Simulation summary

Formula  Space group  Method  Result
LiY3Ga2  P-3m1  r2SCAN meta-GGA  mass per unit volume 4.92 g cm⁻³; decomposition energy (negative if stable) 55 meV/atom; E<sub>coh</sub> 3.76 eV per atom; DOS at the Fermi level 0.57 per eV per atom
Pd<sub>5</sub>Al<sub>2</sub>Si  Pbam  r2SCAN meta-GGA  mean atomic volume 14.2 Å3/atom